Relaxed structures from a DFT study of a free-standing (010) film of 2 cation layers cut from polar orthorhombic (Pca21) ZrO2; polar axis c, in-plane lattice relaxed, with areas as cut, bare

They can include metastable forms, forms that only their symmetry keeps from distorting, and reference structures, such as a clean host or a free molecule. Many lattices were held, and may come from another functional. Learned potentials proposed many of the starting structures, and made any amorphous part.

A film (8 O and 4 Zr atoms), relaxed in r2SCAN+rVV10 with the lattice free:
12
Lattice="5.3712 0.0002 0 0.0002 5.2018 0 0 0 18.2" pbc="T T F"
O 5.087 1.024 6.988
O 2.402 1.56 6.988
Zr 1.272 0.393 8.043
Zr 3.958 2.192 8.043
O 5.242 3.849 8.661
O 2.557 3.937 8.66
O 2.74 1.248 9.539
O 0.054 1.336 9.539
Zr 1.339 2.994 10.156
Zr 4.025 4.792 10.157
O 2.895 3.624 11.211
O 0.209 4.161 11.212
